Formula & Symmetry & Theory & Fröhlich parameter max(α$_e$, α$_h$) with r²SCAN phonons \\
\hline
orthorhombic CaHfO3 & Pnma & r2SCAN's bands and phonons, by Fröhlich's formula & 3.5 \\
BaZn(BO3)F & P-6 & r2SCAN's bands and phonons, by Fröhlich's formula & 6.4 \\
monoclinic ZrO2 & P21/c & r2SCAN's bands and phonons, by Fröhlich's formula & 3.6 \\